Calculated properties

compound	symmetry	case	functional	remark	result
gaseous HfH(iPr)3	-	name: hydridotriisopropylhafnium	binary-encounter-Bethe (BEB) theory on Hartree-Fock orbitals with an ωB97M-V threshold	not checked against measurements	⟨σ_ion v⟩ for Maxwellian electrons at kT_e = 2 eV 1.2e-15 m³/s; ⟨σ_ion v⟩ for Maxwellian electrons at kT_e = 3 eV 8e-15 m³/s
GaN	-	N vacancy defect adjacent to a Be dopant on a Ga site, charge +2, atom: Ga with 3 N at 1.86 to 1.87 Å, 2.3 Å from the defect	r2SCAN ΔSCF	such values missed their lab check, which had only other elements	Ga 2p core-level shift relative to the perfect crystal 1.62 eV; initial-state component of the gallium 2p XPS chemical shift, referenced to the defect-free host 1.74 eV; final-state term of the Ga 2p CLS (referenced to the defect-free bulk) -0.12 eV
Si2Ta	P6222	Pd impurity, chemical potentials bounded by the elemental phases or spontaneous vacancy formation, competing compounds not considered	optB86b-vdW on r2SCAN geometries	not checked against measurements	Ta-rich equilibrium activation enthalpy of interstitial diffusion, with its most stable site as the zero of energy 4.41 eV; Si-rich equilibrium activation enthalpy of interstitial diffusion, with its most stable site as the zero of energy 3.84 eV
Al(CH3)2ClI* dissociating to Al(CH3)2Cl* + I* on Al/Cu-terminated θ-CuAl2(101)	-	-	rev-vdW-DF2	this method puts whole depositions too far uphill	reaction energy E_rxn, non-interacting separate adsorbates -0.48 eV
Ir(CH2CHCH2) on N-precovered Ir(111) (5.8 N/nm²)	-	supercell area of 1.03 nm²	RPBE//rev-vdW-DF2	the same calculation in rev-vdW-DF2 missed its lab check on clean surfaces	ΔE_f (vs. Ir(s), CH4(g), H2(g)) 4.07 eV; change in adsorbate binding energy from the clean surface (positive = weakened, negative = strengthened) 0.54 eV
Si	-	Si self-interstitial adjacent to Bi on a lattice site, total magnetic moment 1 μB for q = 0 and 0 μB for q = -1	r2SCAN + one-dimensional multiphonon theory with HSE06 coupling	it has rearranged away from the named sites; other routes probably dominate; such values missed their lab check badly, and real capture can be far faster	σ_n(T = 300 K) for direct multiphonon capture of an electron at a defect of charge 0 1.5e-15 cm²
CoSi2	Fm-3m	Al randomly substituted for Si, 12.1 defects per 100 lattice sites, i.e. 18% of the Si sublattice	LDA on PBEsol geometries	-	electronic density of states at the Fermi energy, N(E_F) 0.49 states/(eV atom)
α-cristobalite SiO2(101) surface with 4.9 NH2 groups per nm²	-	etch step (*O)3Si(NH2) + HCl(g) → (*O)3SiCl + NH3(g) (HCl replacing NH2), cell area 1.63 nm²	r2SCAN+rVV10	not checked against measurements; the surface is metastable, as it has a lower form	E_rxn (non-interacting products minus non-interacting reactants) -0.24 eV; reaction energy ΔE at the most favourable site found (isolated reactants to isolated products) -0.32 eV; energy of the adsorbed products relative to the separated reactants -0.57 eV; energy required to desorb the volatile reaction product 0.33 eV